{"compound": "Aurivillius-phase SrBi₂Ta₂O₉", "space_group": "Cmc2₁, orthorhombic", "system": "platinum-on-tantalum substitution (PtTa)", "method": "r²SCAN", "distance from the Pt atom to its nearest neighbour, O (charge 0) [Å]": 1.93, "displacement of the Pt atom from the lattice site (charge 0) [Å]": 0.10, "distance from the Pt atom to its nearest neighbour, O (charge -1) [Å]": 1.99, "displacement of the Pt atom from the lattice site (charge -1) [Å]": 0.10, "distance from the Pt atom to its nearest neighbour, O (charge -3) [Å]": 2.00, "displacement of the Pt atom from the lattice site (charge -3) [Å]": 0.05}
{"compound": "cubic Sc₂O₃", "space_group": "Ia3̄, cubic", "system": "platinum interstitial (Ptᵢ)", "method": "HSE", "distance from the Pt atom to its nearest neighbour, O (charge +4) [Å]": 2.01, "distance from the Pt atom to its nearest neighbour, O (charge +2) [Å]": 1.99, "distance from the Pt atom to its nearest neighbour, O (charge 0) [Å]": 1.99}